Simulation summary

We ran PBEsol (partly with r²SCAN force constants) + T-matrix and Boltzmann transport on substitutional aluminum in diamond-cubic Ge (Fd-3m, no. 227) (defects of charge -1 at 1 × 10²⁰ cm⁻³, no scattering by free electrons or holes) (remark: the same calculation in r2SCAN missed its lab check on dopants that give free carriers; the host's gap nearly or wholly closes in this functional) and found that its average phonon-defect scattering rate at 0.5 THz is 0.016 ns⁻¹, its average phonon-defect scattering rate at 1 THz is 0.29 ns⁻¹, its average phonon-defect scattering rate at 1.5 THz is 2.7 ns⁻¹, its average phonon-defect scattering rate at 2 THz is 19 ns⁻¹, its average phonon-defect scattering rate at 3 THz is 17 ns⁻¹ and its average phonon-defect scattering rate at 4 THz is 5.3 ns⁻¹.

When an Al atom (bonded to 2 C and Cl, and to O of the surface) of intact adsorbed AlMe2Cl on α-cristobalite SiO2(101) with 4.9 Si-CH3 per nm² (coverage 0.61 per nm²) is calculated with PBEsol ΔSCF on r²SCAN+rVV10 geometries (remark: not checked against measurements), the Al 2p3/2 CLS (reference: Al bonded to 2 C and Cl in AlMe2Cl gas) is -2.07 eV.

We ran r²SCAN-D4//ωB97X-D3(BJ) on gaseous SiH2 (name: silylene) (remark: not checked against measurements) and found that its electron affinity at the fixed neutral geometry is 1.34 eV and its vertical electron detachment energy of the anion is 1.36 eV.

We ran PBE0-D3(BJ) on the gas-phase reaction Ag(dmamp) → Ag + dmamp (dmamp: 1-dimethylamino-2-methyl-2-propoxo) (remark: not checked against measurements) and found that its bond dissociation energy at 298 K (as an enthalpy) is 187.0 kJ mol⁻¹ and its entropy of reaction, ΔS_rxn (T = 298 K, P = 1 bar) is 144 J/(mol K).

When the complex formed by interstitial hydrogen and a vacancy on the aluminum sublattice in wurtzite AlN (charge -1, spin 1/2, about Cs symmetry, nucleus: N with 4 Al at 1.89 to 1.93 Å, 2.87 Å from the atom with the most spin, mean of 2 alike) is calculated with HSE06 hybrid DFT, the local p-channel spin population (PAW-sphere projection) is 0.027 electrons.

When chromium substituting for scandium in Al3Sc (Pm-3m, no. 221) is calculated with PBEsol + defect scattering theory (remark: not checked against measurements), the dilute-limit defect resistivity per at.% is 14.0 μΩ cm per at.%.

When gaseous Hnacnac (name: N,N'-dimethyl-2,4-pentanediimine (enamine)) is calculated with ωB97M-V without VV10//ωB97X-D3(BJ), the μ_tot is 1.17 D and the average static electronic dipole polarizability is 17.1 Å^3.

We ran DFT (PBEsol) on Nb at the coincidence interface of Mo(001) with TiN(001) (one solute atom per 0.79 nm², matched at 8:9 surface cells, rotated by 45°, TiN strained by -0.7% and -0.7%) (remark: the same calculation in r2SCAN missed its lab check; an idealized interface, with no sites tried inside the TiN) and found that its change in ideal work of separation per segregant atom, Rice-Wang thermodynamic model, segregant on the TiN fracture surface (negative if embrittling) is 4.82 eV.

We ran r²SCAN+rVV10 on the removal of one surface atom as CO2(g) on 4H-SiC(0001), with one H on each top Si atom, after adsorbing 12.2 O per nm² (surface area of 0.98 nm² per cell) (remark: not checked against measurements; a rebuilt layer, which a real surface needn't reach; an upper bound; on the hexagonally stacked one of this polytype's two terraces) and found that its lowest-energy removal cost among the sites examined, any ligands taken off the surface is 9.33 eV.

We ran HSE06 on r²SCAN geometries on the full screw dislocation in BP (F-43m, no. 216) (1/2⟨110⟩ dislocation, line along ⟨110⟩, most stable core structure found, dipole array with a core–core distance of 16 Å) (remark: this method missed its lab check) and found that its highest occupied level relative to the bulk VBM (bulk band gap 1.96 eV) is 0.15 eV and its lowest empty electronic level referenced to the bulk E_v (E_g,bulk = 1.96 eV) is 1.75 eV.

We ran PBE0-D3(BJ) on r²SCAN+rVV10 geometries on one H2 molecule in amorphous MgSiO3 (at one cell's lowest site, centred 2.22 Å from the nearest atom of the undisturbed glass, closest contact H to Mg 2.21 Å) (remark: not checked against measurements; a learned potential made the glass) and found that its E_sol (vs. free gas, < 0 if bound) is -0.16 eV.

When gaseous SiMe2F2 (name: difluorodimethylsilane) is calculated with ωB97X-D3(BJ), the zero-point energy E_ZP is 2.183 eV.